DFT results

Task: estimate the r²SCAN result for Sr$_{3}$Cd$_{2}$O$_{5}$ in Immm (at the lattice parameters of Sr$_{3}$Cu$_{2}$O$_{5}$).
Answer: mean NN distance 2.118 Å and average nearest-neighbor distance at the 4-coordinate Cd site 2.025 Å

Q: What does HSE give for ordered MgHf$_{0.5}$Zr$_{0.5}$RhGa in P$\bar{4}$m2?
A: The calculated E$_{g}$ is 0.00 eV.

Q: What does HISS give for Ba$_{5}$Mg in P$\bar{6}$2m?
A: The calculated E$_{g}$ is 0.00 eV.

Q: What does MS-PBEl give for SnSiCo$_{6}$Ge$_{4}$ in P6/mmm (remark: doubtful: it includes the strain energy of another functional's geometry)?
A: The E$_{f}$ is -0.23 eV/atom.

Task: estimate the SevenNet-0 (machine-learned potential) result for ErAlP2O8 in I-4m2 (remark: without LO-TO splitting).
Answer: top zone-centre optical mode 1105 cm⁻¹

Q: What does HSE give for Cd4Sn2SeTe5 in P3m1?
A: The calculated E$_{g}$ is 0.00 eV.

Q: What does GGA-PBEsol give for FePd$_{8}$Cu$_{2}$ in C2/m (biaxially strained by -2% in the (001) plane)?
A: The a is 13.35 Å, the b lattice parameter is 3.769 Å, the c is 6.191 Å, the density is 11.50 g/cc, the mean NN distance is 2.610 Å and the minimum first-shell coordination distance d$_{min}$ of Fe is 2.619 Å.

Task: estimate the HSE result for Ca4MgTe5 in R-3m (at 3 GPa).
Answer: relative change in volume ΔV/V$_{0}$ -6.171 %

Q: What does GGA-PBEsol give for Ag$_{2}$ZnSiS$_{2}$Te$_{2}$ in Fmm2?
A: The mean density of states in a window of roughly ±0.4 eV centred on E$_{F}$ is 0.078 states/eV per atom.

Task: estimate the HSE result for Sn4PbCdSe6 in C2/m.
Answer: calculated smallest valence-to-conduction band gap at the same k-point 0.598 eV and median of the energy distribution of optical transitions 2.432 eV

Q: What does GGA-PBEsol give for ordered Al$_{0.5}$Ga$_{0.5}$N in P3m1 (uniaxially strained by +2.4% along [0001], zero transverse strain) (remark: without LO-TO splitting)?
A: The top zone-centre optical mode is 670 cm⁻¹.

Task: estimate the HSE result for K$_{2}$UO$_{4}$ in Cmmm.
Answer: calculated smallest valence-to-conduction band gap at the same k-point 4.097 eV

Task: estimate the HSE result for NiAlGe in F$\bar{4}$3m.
Answer: volume per atom 14.5 A^3/atom

Q: What does SCAN give for HfNb2In in P4/mmm?
A: The E$_{f}$ is -0.14 eV/atom.

Task: estimate the HSE result for Pu4As3P in Pm-3m (+1.5% biaxial strain in the (001) plane, other dimensions held) (remark: doubtful: the cells may be in different spin or electronic states, so their differences needn't come from the stated change).
Answer: magnetic moment per atom 2.49 μB per atom

Task: estimate the GGA-PBEsol result for InAl$_{2}$BN$_{4}$ in Cm.
Answer: volume per atom 10.5 A^3/atom